DFT results

| Compound | Space group | Method | Enthalpy of formation [eV atom⁻¹] |
|---|---|---|---|
| trigonal PtTi₂S₄Se₂ | P3m1 | rVV10 | -1.02 |
| triclinic CdZnGe₂P₃As | P1 | MACE-MPA-0 (machine-learned potential) | -0.14 |